DD-RSH-CAM predicts that the Cu_Ta defect in silver copper tantalum selenide (AgCu2TaSe4) [#111] (remark: further charges may be stable) has a transition level above valence band (+1/-1) of 0.78 eV, a transition level below conduction band (+1/-1) of 2.03 eV, a transition level above valence band (-1/-2) of 1.69 eV, a transition level below conduction band (-1/-2) of 1.13 eV, a transition level above valence band (-2/-3) of 2.34 eV and a transition level below conduction band (-2/-3) of 0.47 eV.
r2SCAN with HSE06 band edges predicts that the Li_Pd defect in lithium palladium oxide (Li2PdO2) [#71] (remark: further charges may be stable) has a unpaired electrons (charge 0) of 1 and a unpaired electrons (charge -1) of 0.00.
r2SCAN with HSE06 band edges predicts that the V_S defect in strontium aluminum sulfide (SrAl2S4) [#70] (site multiplicity 32, Wyckoff letter h, frac. coords 0.0 0.25 0.67) (remark: further charges may be stable) has a zero phonon line (electron capture at charge +2) of 2.41 eV, a relaxation energy (electron capture at charge +2) of 1.52 eV, a mean phonon energy (electron capture at charge +2) of 13 meV, a lower bound on the Huang Rhys factor (electron capture at charge +2) of 113.6, a classical barrier to nonradiative capture (electron capture at charge +2) of 0.13 eV and an emission peak if radiative (electron capture at charge +2) of 0.90 eV.
hybrid DFT (HSE06) predicts that a V_Si-V_O pair in HfSiO4 [#141] (remark: the host may rearrange around v_O–v_Si(+1); v_O–v_Si can rearrange into a lower defect) has a transition level above valence band (+1/-2) of 2.54 eV and a transition level below conduction band (+1/-2) of 4.70 eV.
r2SCAN+rVV10 gives the (001) surface plane of potassium europium copper telluride (KEuCu2Te4) [#99] (outermost layer a half-occupied layer of K, subsurface Te) a work function of 2.7 eV.
DFT (r2SCAN) predicts that a (100)-oriented B2 VFe surface (outermost layer V, subsurface Fe) has a work function of 3.7 eV.
r2SCAN+rVV10 predicts that the (0001) surface plane of chromium sulfide (CrS2) [#160] (outermost layer S, subsurface Cr, from the bulk band edges) has an electron affinity of 5.7 eV.
DFT (r2SCAN) predicts that a (110)-oriented intermetallic ScTiRu2 surface [#225] (outermost layer ScTiRu2, subsurface ScTiRu2) has an outer atoms move out from slab middle (Ru) of -0.09 Å, an outer atoms move out from slab middle (Sc) of 0.17 Å and an outer atoms move out from slab middle (Ti) of -0.22 Å.